First-principles data

Formula, Case, Functional, Remark, "O 1s binding energy shift in the initial-state approximation, relative to the O mean in the pristine film [eV]", "O 1s BE shift (initial state only, same atom, defective minus pristine) [eV]"
InGaZnO₄ in a low-density amorphous state at 5.24 g/cm³, "O atom (bonded to 2 Ga and 1 Zn; 3.58 Å from the defect) at an O vacancy holding two H (charge +2; as one H on metal and a hydroxyl; the missing O was bonded to 2 Ga and 1 Zn; nearest metals Ga at 1.7 Å, Ga at 1.9 Å, In at 4.0 Å, Ga at 4.0 Å and Zn at 4.2 Å)", r²SCAN, "not checked against measurements; a learned potential made the glass; without the cell's charged background, about 0.2 eV higher per unit of positive charge; with the core hole its sign may differ", 0.23, 0.20